First-principles data

With DD-PBE0 on HSE06 geometries, we obtain for Ag substituting for Mg in MgO (magnesium oxide) (charge +2, spin 1/2, about D4h symmetry) a net spin on all the Ag atoms of 0.32 electrons, a net spin on all the Mg atoms of 0.00 electrons and a net spin on all the O atoms of 0.69 electrons.
With r²SCAN, we obtain for a Zn atom (bonded to 4 O; to 5 O without the defect; 3.29 Å from the defect) at an O vacancy (charge +2; the missing O was bonded to 1 Ga and 3 Zn; nearest metals Zn at 2.1 Å, Zn at 2.3 Å, Zn at 2.5 Å, Ga at 3.1 Å and Zn at 3.3 Å) in amorphous gallium zinc oxide with an atomic Ga:Zn ratio of 1:2 (remark: such values missed their lab check; a learned potential made the glass; includes a lasting rearrangement of the glass) a quadrupole coupling C_Q of ⁶⁷Zn of 33.6 MHz and a field-gradient asymmetry η of 0.53.
Calculations on a surface As atom (bonded to 3 In, and to Hf of the adsorbate; 0.2 Å below the adsorbate-free surface's top heavy atom) beside the adsorbed product of the step Hf(NMe2)4 → Hf(NMe2)3* + NMe2* on bare (110) face of InAs (areal coverage of 0.64 per square nanometer) with PBEsol ΔSCF on r²SCAN+rVV10 geometries (remark: its lab check passed, but had no case like this; its calibration, in a metal, may not carry over; the product may have lower forms) yield a core-level As 3d5/2 binding energy (from the vacuum level of the adsorbate-free surface, calibrated to one measured line) of 45.41 eV.
With CCSD(T)//ωB97X-D3(BJ), we obtain for the gas-phase dissociative electron attachment e⁻ + Si(CH2SiMe3)Cl3 → SiCl3⁻ + CH2SiMe3 (remark: not checked against measurements) a thermochemical threshold energy at 0 K of 1.18 eV.
Calculations on a Ga atom (bonded to 5 O at 1.87 to 1.98 Å) (the higher in coupling of 2 such) in amorphous Ga2O3 (defect-free, quenched sample 6) with r²SCAN (remark: such values missed their lab check; a learned potential made the glass) yield a quadrupole coupling C_Q of ⁷¹Ga of 19.0 MHz and a field-gradient asymmetry η of 0.59.
Calculations on the reaction In(CH3)2* → InCH3* + CH3* (decomposition of an adsorbed fragment; the group's CH3 moves to a surface Ga atom that is three or more bonds from its site, and its In atom bonds to a surface Ga atom that is bonded to its site) at two bonded surface atoms (Ga-CH3 and Sb-In(CH3)2) on otherwise clean GaSb(110) surface (cell cross-section 1.58 nm² parallel to the surface) with r²SCAN+rVV10 (remark: not checked against measurements; the surface rearranged as it relaxed) yield a reaction energy of 0.21 eV and a reaction energy (to the product, at the best site found) of -0.20 eV.
Calculations on an O atom (bonded to 3 In; 1.57 Å from the defect) at interstitial H (charge +1; as a hydroxyl; nearest metals In at 2.6 Å, In at 2.7 Å, In at 2.8 Å, In at 2.9 Å and In at 3.0 Å) in amorphous In-Zn oxide (In:Zn = 5:1) with r²SCAN (remark: such values missed their lab check; a learned potential made the glass) yield a quadrupole coupling C_Q of ¹⁷O of 3.20 MHz and a field-gradient asymmetry η of 0.74.
With r²SCAN+rVV10, we obtain for the band of the Hf-Cl stretch of Cl bonded to Hf (2 modes per cell) at the reacting site after the step O-HfCl3* + H2O → O-HfCl2(OH)* + HCl (earlier: HfCl4 binds at O-H and loses Cl as HCl) on hydroxylated ($\bar{1}$11) face of monoclinic-phase HfO$_{2}$ with singly coordinated OH at 2.3 nm⁻² and bridging OH at 2.3 nm⁻² (cell covering 1.3 square nanometres) (remark: such values missed their lab check in r2SCAN+rVV10; the product may have lower forms; less sure, as it couples to atoms that were held) a harmonic wavenumber (intensity-weighted mean) of 359 cm-1 and a harmonic wavenumber with D in place of H of 353 cm-1.
With r²SCAN+rVV10, we obtain for antipolar orthorhombic (Pbca) HfO$_{2}$ co-doped with 6.25 cat.% Sc and 6.25 cat.% P (unstressed, disorder represented by a single Hf$_{28}$Sc$_{2}$P$_{2}$O$_{64}$ quasirandom cell) a mean Bader charge of Sc of 2.13 e, a mean Bader charge of Hf of 2.73 e, a mean Bader charge of P of 3.83 e and a mean Bader charge of O of -1.38 e.
Calculations on RhCp(CO)2 adsorbed on Rh(211) precovered with 11.2 H per nm² (1.78 nm² of surface per periodic cell) with rev-vdW-DF2 (remark: an adsorbate's ring lies on the surface, and has nearly left its metal) yield a net Bader charge on the adsorbate of -0.32 e, a work function change on adsorption of -0.42 eV and a highest harmonic wavenumber of the adsorbate of 3124 cm-1.
With r²SCAN ΔSCF, we obtain for an As–Cu defect pair (As$_{Ga}$–Cu$_{Ga}$) in GaAs (gallium arsenide) (charge 0, atom: As with 4 As at 2.49 to 2.50 Å, part of the defect) (remark: such values missed their lab check; one k-point can split like atoms by about 0.3 eV; less sure, as charge may have moved towards the hole) a core-level As 3d binding-energy shift (relative to the perfect crystal) of 1.74 eV and a final-state (screening) part of the As 3d shift (relative to the perfect crystal) of -0.27 eV.
Calculations on the reaction N-H* + SiMe2Cl2 → N-SiMe2Cl* + HCl (first ligand exchange) on β-Si$_{3}$N$_{4}$(0001) with respective NH$_{2}$ and NH surface densities of 6.0 and 6.0 nm⁻² (calculated in a cell of 1.50 square nanometers) with r²SCAN+rVV10 (remark: this method missed its lab check on barriers; other bonds change too) yield a reverse barrier (from the adsorbed products) of 1.24 eV and an overall barrier (largest rise from any state to a later one, desorption included) of 1.08 eV.
With PBEsol on HSE06 geometries, we obtain for a F–N defect pair (F$_{O}$–N$_{O}$) in theta-Al$_{2}$O$_{3}$ (charge +1, spin 1/2, on the O site with 3 Al at a mean 1.83 Å and the O site with 3 Al at a mean 1.79 Å, about C1 symmetry, nucleus: O with 3 Al at 1.73 to 1.90 Å, 2.84 Å from the atom with the most spin) an isotropic ¹⁷O hyperfine coupling a of -3.77 MHz, an axial ¹⁷O hyperfine coupling b (A∥ = a + 2b) of -5.73 MHz, a quadrupole coupling eQVzz/h of ¹⁷O of 3.27 MHz and a net spin on the atom (in its Voronoi cell) of 0.035 electrons.
Calculations on an m-Hf$_{0.5}$Zr$_{0.5}$O$_{2}$ (111) slab in vacuum (P21/c, 6 cation layers) (alternating Hf and Zr planes, bare slab, 2 Gd replacing Hf plus 1 O vacancy per 49 Å² in-plane cell, dopants one cation layer below the surface) with r²SCAN on r²SCAN+rVV10 geometries (remark: the same calculation in r2SCAN+rVV10 missed its lab check) yield a segregation energy from the film's middle (negative if favorable) of -0.627 eV per Gd.
Calculations on the exchange reaction TaHF$_{4}$(g) + SiH$_{4}$(g) → TaH$_{2}$F$_{3}$(g) + SiH$_{3}$F(g) with ωB97M-V//ωB97X-D3(BJ) yield a Eckart tunneling factor at the highest transition state (100 °C) of 1.1, a Eckart tunneling factor at the highest transition state (200 °C) of 1, a Eckart tunneling factor at the highest transition state (300 °C) of 1 and a Eckart tunneling factor at the highest transition state (400 °C) of 1.
With B3LYP-D4/C-PCM with no outer waters, we obtain for the aqueous species WOF(OH)$_{4}$²⁻ (octahedral, one unpaired electron) a highest harmonic wavenumber of 3814 cm-1.
With r²SCAN+rVV10, we obtain for the reaction ZrI3* + F* → Zr vacancy + ZrFI3(g) at a top Zr atom (originally bonded to 6 F) on β-ZrF$_{4}$ ($\bar{1}$11) surface (simulation cell with a 1.80 nm² cross-section parallel to the surface) (remark: not checked against measurements) a desorption energy of the etch product of 1.80 eV.
Calculations on F on O's site next to N on O's site in ZrSiO4 (I41/amd) (charge -1, spin 1/2, about Cs symmetry, nucleus: N with 1 Si at 1.63 Å and 2 Zr at 2.06 to 2.15 Å, part of the defect, 4.63 Å from the atom with the most spin) with DD-PBE0 on HSE06 geometries (remark: this charge is never the stable one) yield an isotropic ¹⁴N hyperfine coupling a of -0.03 MHz, an axial ¹⁴N hyperfine coupling b (A∥ = a + 2b) of 0.05 MHz, a quadrupole coupling eQVzz/h of ¹⁴N of 0.65 MHz and a net spin on the atom (in its Voronoi cell) of 0.000 electrons.
Calculations on a surface Mo atom (bonded to 10 Mo, and to C of the adsorbate; level with the adsorbate-free surface's top heavy atom) beside intact adsorbed Pt(MeCp)Me3 on bare Mo(110) surface (areal coverage of 0.89 per square nanometer) with r²SCAN on r²SCAN+rVV10 geometries (remark: partly dissociated, with a bond stretched by over 18%) yield a Bader charge of Mo (ground state) of 0.13 e and a Bader charge of Mo (with the core hole, counting its charge) of -0.32 e.
With r²SCAN+rVV10 on rescaled PBEsol geometries, we obtain for the solute element Sn at the (111)-oriented free surface of Ir (Fm$\bar{3}$m, cubic) (unreconstructed stepped (332) surface with 12.5 Å wide terraces separated by close-packed, {111}-microfaceted B steps, one Sn every 8.1 Å along the step direction) (remark: this method missed its lab check) a binding energy to the step (from its best terrace site to its best step site, positive if it gathers at steps) of 0.78 eV, a change in the step energy per length (on moving the Sn from the terrace to the step) of -95 meV/Å, a log10 of the ratio of its best step site's occupancy to its best terrace site's (dilute Boltzmann estimate at 25 °C) of 13.1, a log10 of the ratio of its best step site's occupancy to its best terrace site's (dilute Boltzmann estimate at 200 °C) of 8.3 and a log10 of the ratio of its best step site's occupancy to its best terrace site's (dilute Boltzmann estimate at 400 °C) of 5.8.
With r²SCAN+rVV10//rev-vdW-DF2, we obtain for (CH₃)₂NNH₂* → CH₃N(CH₂)NH₂* + H* on Ru(0001) precovered with 1.3 dmbd nm⁻² (1.59 nm² cell, dmbd: 2,3-dimethylbutadiene) (remark: the same calculation in rev-vdW-DF2 missed its lab check on clean surfaces' barriers; the clean surface's cell may differ in width) an energy of the transition state less that on the clean surface, both relative to the gas of 0.47 eV.
With r²SCAN+rVV10, we obtain for a ferroelectric Pca2_1 Hf$_{0.5}$Zr$_{0.5}$O$_{2}$(001) film sandwiched between Mo(110) electrodes under short-circuit conditions (8 cation planes thick, ordered alloy, bcc Mo strained to fit the film, abrupt single-domain model, polarization counted from cubic fluorite, with Sr in place of all the outermost cations and 1 O removed for each outermost cation at its top interface) (remark: not checked against measurements; such voltages were far off in lab checks, mostly with the wrong sign) a built-in voltage (top electron barrier minus bottom, at zero displacement field) of 0.68 V.
With r²SCAN+rVV10, we obtain for the band of the scissor of GeH2 bonded to Ge (mixed with the scissor of GeH2 bonded to two Ge; one mode per cell) at the reacting site after the step Ge2H6(g) → Ge2H5* + H* (at neighbouring atoms of two dimers in one row (bare Si and bare Ge)) on clean Si(001)-2×1 (2.4 nm² cell) (remark: the product may have lower forms) a harmonic wavenumber of 829 cm-1 and a harmonic wavenumber with D in place of H of 591 cm-1.
Calculations on the reaction HfH(NH2)CpCl* → HfH(NH2)(Cp)* + Cl* on Hf/N-terminated HfN(100) with r²SCAN+rVV10//rev-vdW-DF2 (remark: this method puts whole depositions too far uphill) yield a reaction energy (each species adsorbed separately) of 0.24 eV.
With HSE06-D3(BJ)//r²SCAN+rVV10, we obtain for the reaction Hf(OCH3)2* + F* + CH3OH(g) → Hf(OCH3)3* + HF(g) at a top Hf atom (originally bonded to 6 F; already out on the surface, 6.3 Å from its lattice site) on fluorinated monoclinic HfO2(-111), with 18.3 F per nm² (in a rebuilt form of the surface, 1.31 nm² cell) (remark: not checked against measurements; includes a rearrangement of the surface; the surface has many rebuilt forms, and lower ones may exist; the surface is metastable, as it has a lower form) a reaction energy of the ligand's uptake of 0.16 eV.
Calculations on the reaction AsH* → As* + H* (decomposition of an adsorbed fragment; the group's H moves to a surface Ge atom that is bonded to its site) bridging neighbouring atoms of two dimers in one row (Ge and Ge) on otherwise adsorbate-free Si(001)(2×1) whose topmost atomic layer is Ge (calculated in a cell of 2.36 square nanometers) with rev-vdW-DF2//r²SCAN+rVV10 (remark: r2SCAN+rVV10 missed its lab check on barriers) yield an activation barrier of 0.94 eV and a reverse barrier of 0.60 eV.
With rev-vdW-DF2, we obtain for the reaction Si3H8* → SiH3SiHSiH3* + H* on Si-terminated tetragonal MoSi2(112) precovered with 2.4 (CH3)3CN per nm² (1.65 nm² cell) (remark: this method missed its lab check on clean surfaces' barriers; the layer rearranges into a higher form than its reference, and a lower one may exist; the barrier may be too low, as DFT didn't follow the whole path) a reverse activation barrier from the separately adsorbed products of 1.63 eV.
Calculations on AlCl₃ on Al-terminated RuAl(100) with 2.5 acac nm⁻² preadsorbed (1.61 nm² cell, acac: acetylacetonate) with RPBE//rev-vdW-DF2 (remark: the same calculation in rev-vdW-DF2 missed its lab check on clean surfaces) yield an adsorption energy (negative if bound) of -0.69 eV.
Calculations on a (001) superlattice of perovskite SrTiO3 and CaTiO3 (3 and 1 cation planes in turn, stress-free, space group Pmc21, pseudocubic axes a ≤ b, single domain at 0 K and fixed strain) with LDA (remark: the same calculation in r2SCAN+rVV10 missed its lab check; functionals disagree over twofold along one direction; the cell is polar, so this may be a frozen ferroelectric's response; omits the quantum motion that keeps real SrTiO3 non-polar) yield a lowest principal static permittivity of 138, a middle principal static permittivity of 141 and a highest principal static permittivity of 248.
With DD-RSH-CAM, we obtain for Pb substituting for Hf in HfSiO$_{4}$ (I4$_{1}$/amd, tetragonal) (remark: this charge state isn't settled) a distance from the Pb atom to its nearest neighbour, O (charge +2) of 2.07 Å, a displacement of the Pb atom from the lattice site (charge +2) of 0.27 Å, a distance from the Pb atom to its nearest neighbour, O (charge +1) of 2.08 Å, a displacement of the Pb atom from the lattice site (charge +1) of 0.14 Å, a distance from the Pb atom to its nearest neighbour, O (charge 0) of 2.16 Å and a displacement of the Pb atom from the lattice site (charge 0) of 0.00 Å.
Calculations on InSb (F-43m) at a substitutional Ge doping level of 2.3×10²⁰ cm⁻³ (Sb-site dopant fraction x = 1.56%) (neutral dopants in a periodic supercell, lattice constants fixed at the undoped r2SCAN+rVV10 values, without SOC) with TASK on r²SCAN geometries (remark: the same calculation in HSE06 missed its lab check) yield a theoretical change in the band gap on doping (between the host-like band edges) of -0.019 eV.
With r²SCAN+rVV10, we obtain for zinc blende Zn$_{0.67}$Mg$_{0.33}$O doped with 4.17% Be on the cation sites (unstressed, disorder represented by a single Zn$_{30}$Mg$_{16}$Be$_{2}$O$_{48}$ quasirandom cell) (remark: the same calculation in HSE06 missed its lab check) a theoretical band gap (counting any defect levels) of 2.0 eV.